Calculations on Cu2CdZn3Ga2S8 in P1 with r2SCAN yield a formation energy of -0.81 eV/atom.
With r2SCAN, from the optical spectrum, we obtain for Sc2AlN in No. 15 a plasma energy of the free electrons of 2.25 eV.
Calculations on ZnBe3Se4 in No. 121 (temperature: 300) with Boltzmann equation in r2SCAN yield a mean lattice thermal conductivity at 300 K by the Boltzmann equation in r2SCAN of 25.81 W/(m K), a lattice thermal conductivity in its worst direction at 300 K by the Boltzmann equation in r2SCAN of 25.26 W/(m K), a ratio of the best direction's lattice thermal conductivity to the worst's at 300 K by the Boltzmann equation in r2SCAN of 1.03 and a mean width of the phonons, as a share of their frequency, in r2SCAN at 300 K of 0.5 %.
With r2SCAN, for the best-conducting or the mean polarisation, we obtain for PbPt2Te3 in No. 164 (remark: above a zero of ε1 at 1.01 eV that is too damped to count) an energy of the lowest plasmon for the best-conducting or the mean polarisation of 17.04 eV.